Computed values

* LaSbTe (I4/mmm), face: (0 0 1): a learned potential, on slabs that it relaxed and DFT didn't ⟨γ⟩_Wulff (MLIP-relaxed slabs, not DFT-relaxed) 0.66 J m⁻², Wulff area fraction of the main facet family from slabs relaxed with a machine-learning potential but not with DFT 56 %, equilibrium morphology flatness from MLFF-optimised slabs without DFT re-optimisation 1.4, elongation of the equilibrium crystal shape from slabs relaxed with a machine-learned potential rather than DFT 1, sphericity of the equilibrium crystal shape from slabs relaxed with a machine-learning potential rather than DFT 0.87, proportion of the equilibrium habit covered by {001} faces, based on MLP-relaxed slabs without DFT re-relaxation 33 %
* Al8Cu4La (I4/mmm): r2SCAN ΔH_f -0.33 eV atom⁻¹
* CsPt3 (P63/mmc): PBE ρ 10.28 g cm⁻³, cohesion energy 4.48 eV atom⁻¹, electronic DOS g(E_F) 1.14 per eV per atom
* Cu5KS3 (Cmcm), element: Cu, temperature: 600, vacancies: 0: PET-MAD corrected by r²SCAN, by classical dynamics log σ_ion (or upper bound) for Cu in the ideal lattice from DFT-corrected MLIP MD at T = 600 K 0.18 S/cm, Arrhenius activation energy of copper diffusivity in the pristine bulk crystal from MD simulations using a DFT-corrected machine-learning potential 0.18 eV
* BrSeTl3 (Cmc2_1): r2SCAN volume 35.7 Å³ per atom
* (112)-oriented HoPd2Si2 surface (I4/mmm): r2SCAN work function 4.40 eV
* As4Sc3Ti (Pm-3m), compare: mixture: BEEF-vdW against the same mixture BEEF-vdW energy relative to the mixture of competing phases 48 meV/atom
* Cu4Ge4Tm3 (Immm): r2SCAN ΔH_f -0.69 eV atom⁻¹
* MgNi6Sb (Fm-3m): r2SCAN ΔH_f -0.09 eV atom⁻¹
* Ti electrode on InP(110) with a spacer of MgS 1 planes thick: our DFT code (PBE) Schottky barrier to the conduction band 0.511 eV, log10 of the midgap density of states 14.14 per eV and cm², interfacial work of separation 1.45 J m⁻², FLP factor S 0.46
* niobium-doped WSe2 with a dopant concentration of 10^19 cm⁻³, grown at 740 °C and anion share 0.7: VASP (PBEsol with hybrid band edges) (remark: in holes, at the solubility limit) log₁₀ of the upper limit on doping in cm⁻³ 20.51
* CuGeY (P6_3/mmc): r2SCAN ρ 6.51 g cm⁻³, E_compound − E_competing phases -60 meV/atom, cohesion energy 4.73 eV atom⁻¹, electronic DOS g(E_F) 0.31 per eV per atom